DFT results

Within GFN1-xTB (tight binding), Mo2WS6 (Cm) (remark: doubtful: it relaxed to a cell whose proportions differ from the given one's by over 8%) is found to have an energy of mixing from MoS2 and WS2 in the R3m structure of -24.24 meV/atom.